r²SCAN run on Si dangling bond backed by C_2O in the interface region of SiO2 on the 3C-SiC(001) substrate, 0.8 Å into the 3C-SiC from interface 2, total charge 0, reaction: Si• + H2 → Si-H + H (remark: one path at one site in one model; the same calculation in HSE06 missed its lab check) finished: activation energy of the forward reaction = 1.27 eV, reverse activation energy = 0.05 eV, energy of the final state relative to the initial state = 1.22 eV
r²SCAN run on regular Si-N bond near the interface of nitrided SiO2 on Si0.75Ge0.25(110) strained to Si, 0.2 Å into the amorphous SiO2 from interface 1, total charge 0, reaction: Si-N + H2 → Si-H + H-N (remark: one path at one site in one model; may include a change elsewhere in the stack; not checked against measurements) finished: activation energy of the forward reaction = 1.01 eV, reverse activation energy = 1.85 eV, energy of the final state relative to the initial state = -0.83 eV
r²SCAN run on an O vacancy near the interface of amorphous HfO2 on amorphous SiO2, 2.0 Å into the amorphous HfO2 from interface 2, total charge +1, reaction: H in the O vacancy → the vacancy + H on a nearby anion (remark: one path at one site in one model; not checked against measurements) finished: activation energy of the forward reaction = 3.25 eV, reverse activation energy = 0.71 eV, energy of the final state relative to the initial state = 2.55 eV
HSE06 run on oxygen vacancy near the SiO2/Si(001) interface, 1.3 Å into the amorphous SiO2 from interface 1, total charge 0, reaction: Si-Si + HF → Si-F + H-Si (remark: one path at one site in one model; not checked against measurements) finished: activation energy of the forward reaction = 1.53 eV, reverse activation energy = 2.97 eV, energy of the final state relative to the initial state = -1.43 eV
HSE06 run on intact In–O bond close to the Al2O3/In0.5Ga0.5As(001) interface with cation termination, 0.5 Å into the amorphous Al2O3 from interface 1, the upper cation-terminated (001) face of In0.5Ga0.5As against Al2O3, total charge 0, reaction: among the atoms of In-O + HF, a step that breaks In-O and F-H and forms O-H (remark: one path at one site in one model; a more direct path may be much lower; not checked against measurements) finished: activation energy of the forward reaction = 0.04 eV, reverse activation energy = 1.14 eV
HSE06 run on a regular As-As bond near the interface of Al2O3 on As-terminated GaAs(001), 1.0 Å into the GaAs from interface 1, the upper As-terminated (001) face of GaAs against Al2O3, total charge 0, reaction: As-As + NH3 → As-NH2 + H-As (remark: one path at one site in one model; not checked against measurements) finished: activation energy of the forward reaction = 2.15 eV